## surface reaction Si2H6* ⟶ SiH3SiH2* + H* over Si-terminated MnP-type RhSi (011) (b < a < c) bearing 12.6 Si per nm² of precoverage, 1.58 nm² cell
rev-vdW-DF2 results
remark: this method missed its lab check on clean surfaces' barriers; the search may have missed a lower arrangement of the layer; the clean surface was searched harder than the layer; it binds differently on the clean surface
ETS(covered) − ETS(clean), both relative to the gas phase: 0.75 eV

## reaction Ru(EtCp)2* + O* → Ru(cyclo[C(CH2CH3)CCHCHCH])(EtCp)* + OH* on Ru(10-15) precovered with 5.9 O per nm², 1.69 nm² cell
rev-vdW-DF2 results
remark: this method missed its lab check on clean surfaces' barriers; the search may have missed a lower arrangement of the layer; the clean surface's cell may differ in width
ETS(covered) − ETS(clean), both relative to the gas phase: 1.97 eV

## the reaction (CH3)3CNH2* → CH3C(CH2)(CH3)NH2* + H* on Rh(111) precovered with 1.9 (EtCp) per nm², 1.57 nm² cell
RPBE//rev-vdW-DF2 results
remark: the clean surface's cell may differ in width
ETS(covered) − ETS(clean), both relative to the gas phase: 0.77 eV

## reaction HCOOH* → HCO* + OH* on Mo(110) precovered with 1.1 PhMe per nm², 1.75 nm² cell
RPBE//rev-vdW-DF2 results
remark: the clean surface's cell may differ in width
ETS(covered) − ETS(clean), both relative to the gas phase: 0.19 eV

## conversion of surface-bound N2O to surface-bound N2 and one O adatom on Ir(111) with acac preadsorbed at an areal density of 3.1 nm⁻², 1.61 nm² cell, acac: acetylacetonate
r2SCAN+rVV10//rev-vdW-DF2 results
remark: the same calculation in rev-vdW-DF2 missed its lab check on clean surfaces' barriers; the layer has a lower arrangement that the search missed; the search may have missed a lower arrangement of the layer; the clean surface's cell may differ in width
ETS(covered) − ETS(clean), both relative to the gas phase: -0.36 eV

## reaction Ti(N(CH3)2)3(Cp)* → Ti(cyclo[CCHCHCHCH])(N(CH3)2)3* + H* on Si-terminated C54-TiSi2(111) precovered with 7.7 CH3 per nm², 1.82 nm² cell
RPBE//rev-vdW-DF2 results
remark: the barrier may be too high, as the path starts above the reactants' lowest state; the surface itself rearranges; the layer rearranges into a higher form than its reference, and a lower one may exist; the clean surface was searched harder than the layer; it binds differently on the clean surface
ETS(covered) − ETS(clean), both relative to the gas phase: 4.04 eV

## the reaction Cu(Me-amd)* → Cu* + Me-amd* on Al-terminated θ-CuAl2(001) precovered with 16.4 H per nm², 1.46 nm² cell, Me-amd: N,N'-dimethylacetamidinate
r2SCAN+rVV10//rev-vdW-DF2 results
remark: the same calculation in rev-vdW-DF2 missed its lab check on clean surfaces' barriers; the saddle has no imaginary mode on a rigid slab; the surface itself rearranges; the layer rearranges into a higher form than its reference, and a lower one may exist; the search may have missed a lower arrangement of the layer; may include a further rebuilding of the surface; the clean surface was searched harder than the layer
ETS(covered) − ETS(clean), both relative to the gas phase: -0.36 eV

## AlCl3F* scission to AlCl3* + F* on Al-terminated Al3Ta (110) precovered by 8.6 F nm⁻², 1.4 nm² cell
optB88-vdW//rev-vdW-DF2 results
remark: the same calculation in rev-vdW-DF2 missed its lab check on clean surfaces' barriers; the surface itself rearranges; only an estimate, as no saddle converged; it binds differently on the clean surface
ETS(covered) − ETS(clean), both relative to the gas phase: 1.78 eV

## reaction AlH(CH3)2* → AlH(CH3)* + CH3* on the Al/Ni termination of NiAl(110) precovered by Cp at 2.4 per nm², 1.64 nm² cell
r2SCAN+rVV10//rev-vdW-DF2 results
remark: the same calculation in rev-vdW-DF2 missed its lab check on clean surfaces' barriers; the search may have missed a lower arrangement of the layer; the clean surface's cell may differ in width
ETS(covered) − ETS(clean), both relative to the gas phase: 0.36 eV

## the reaction SiH3Cl* → SiH2Cl* + H* on Co/Si-terminated CoSi(100) precovered with 0.6 iPr-dad per nm², 1.56 nm² cell, iPr-dad: 1,4-diisopropyl-1,4-diazabutadiene
optB88-vdW//rev-vdW-DF2 results
remark: the same calculation in rev-vdW-DF2 missed its lab check on clean surfaces' barriers; the clean surface's value is doubtful; the clean surface's cell may differ in width
ETS(covered) − ETS(clean), both relative to the gas phase: -0.21 eV

## cleavage of Co(CH2CHCH2)(CO)3* into Co(CH2CHCH)(CO)3* + H* on a CoSi2(111) slab terminated by Si and pre-covered by 6.1 CH2CHCH2 per nm², 1.49 nm² cell
rev-vdW-DF2 results
remark: this method missed its lab check on clean surfaces' barriers; the surface itself rearranges; it binds differently on the clean surface
ETS(covered) − ETS(clean), both relative to the gas phase: 2.41 eV